Lu2GaScO6 in P-6m2, no. 187, shear strain of +1.5% between the [11-20] and [1-100] directions by PET-OMAD-S (machine-learned potential) → energy relative to the unstrained cell 0.321 meV/atom, shear stress 0.532 GPa
2H-tin disulfide in P-3m1, no. 164, shear strain of +1.8% between the [1-100] and [0001] directions by PBE+D3(BJ) → energy relative to the unstrained cell 0.242 meV/atom, shear stress 0.192 GPa
Ru4Pt2NiAl7 in P4mm, no. 99, +2.4% [110] uniaxial strain, lateral dimensions fixed by MACE-MPA-0 (machine-learned potential) → energy relative to the unstrained cell 7.517 meV/atom, uniaxial stress, positive in tension 7.127 GPa
wurtzite AlAs in P63mc, -1.2% uniaxial strain along [11-20] by GGA-PBEsol → energy relative to the unstrained cell 1.130 meV/atom, uniaxial stress, positive in tension -1.290 GPa
tetragonal barium peroxide in I4/mmm, no. 139, (100) biaxial strain, ε = +1.6% by MACE-MPA-0 (machine-learned potential) → energy relative to the unstrained cell 3.951 meV/atom, mean in-plane stress, positive in tension 2.214 GPa
ScTaC2 in P6_3/mmc, no. 194, (11-20) biaxial strain, ε = +1% by PET-OMat-S (machine-learned potential) → energy relative to the unstrained cell 3.243 meV/atom, mean in-plane stress, positive in tension 4.330 GPa
Mg3ZnS4 in Pm-3m, -2.25% biaxial strain in the (001) plane by PET-OMAD-S+D3(BJ) (machine-learned potential) → energy relative to the unstrained cell 10.89 meV/atom, mean in-plane stress, positive in tension -4.906 GPa
HfZr3Se8 in C2/m, no. 12, +1.2% uniaxial strain parallel to [100] by r²SCAN → energy relative to the unstrained cell 0.660 meV/atom, uniaxial stress, positive in tension 0.697 GPa